Calculated properties

compound	space group	method	remark	highest phonon wavenumber at q = 0 (without LO–TO splitting) [cm-1]
As1 I1 Ni2	P-6m2, No. 187	PET-OMat-S (machine-learned potential)	without LO-TO splitting	237